Cu2TaPdTe4 (P-42m)
functional: DFT (r2SCAN)
remark: the magnetic order is undecided
net magnetic moment: 0.00 μB/atom